1. tetragonal Ir4PtAl5 (#123): PBEsol density of states within about 0.4 eV of the Fermi energy 0.217 states/eV per atom
2. tetragonal Ca8BiSb5 (#82), point defect In_Sb (site 1 of 2), 1 in 10: TASK density of states within about 0.4 eV of the Fermi energy 0.163 states/eV per atom
3. LaAu6Si2 (P4/mmm): HSE06 density of states within about 0.4 eV of the Fermi energy 0.318 states/eV per atom
4. D022 TaPd3, point defect Rh_Ta, 1 in 9: MS1 density of states within about 0.4 eV of the Fermi energy 0.440 states/eV per atom
5. Pu2BiSb (P4/mmm): r2SCAN density of states within about 0.4 eV of the Fermi energy 1.433 states/eV per atom, spin polarisation in the vicinity of the Fermi level 91.25 %, largest single-site spin moment (m_max) 5.005 μB, mixing enthalpy with respect to Fm-3m PuBi and Fm-3m PuSb -16.32 meV/atom
6. Mn2Co4ZnIn (P4/mmm): OFR2 density of states within about 0.4 eV of the Fermi energy 1.067 states/eV per atom, spin polarisation in the vicinity of the Fermi level 12.25 %, largest single-site spin moment (m_max) 3.002 μB
7. hexagonal MoN (#194), point defect Na_Mo (site 1 of 2), 6.25% Na: r2SCAN density of states within about 0.4 eV of the Fermi energy 0.356 states/eV per atom
8. triclinic Au6Cu3Ga2 (#2): LDA density of states within about 0.4 eV of the Fermi energy 0.276 states/eV per atom
9. HfZrMoRh (P4mm), Ag substituting for Rh, 1 in 8: optB88-vdW density of states within about 0.4 eV of the Fermi energy 0.784 states/eV per atom
10. orthorhombic Bi3Te4 (#65): SCAN density of states within about 0.4 eV of the Fermi energy 0.371 states/eV per atom
11. orthorhombic Sr2Ag3ZnAl4 (#21), point defect Mg_Ag (4-fold site), 1 in 9: r²SCAN+SOC density of states within about 0.4 eV of the Fermi energy 0.435 states/eV per atom
12. tetragonal HfRh6Ga (#123), point defect V_Rh^0 (site 1 of 2), 32-atom cell: HSE06 density of states within about 0.4 eV of the Fermi energy 0.538 states/eV per atom
13. cubic CaTl3 (#221), point defect V_Tl^0, 32-atom cell: HSE06 (remark: doubtful) density of states within about 0.4 eV of the Fermi energy 0.520 states/eV per atom
14. Zr3C2N (C2/m): MS-B86bl density of states within about 0.4 eV of the Fermi energy 0.181 states/eV per atom
15. cubic NbVW2 (#216), point defect Nb_W^0 (next to 4 V and 4 W), 32-atom cell: r2SCAN density of states within about 0.4 eV of the Fermi energy 0.892 states/eV per atom
16. hexagonal Ti5Si3O (#193), point defect N_i^0, 36-atom cell: HSE06 density of states within about 0.4 eV of the Fermi energy 0.349 states/eV per atom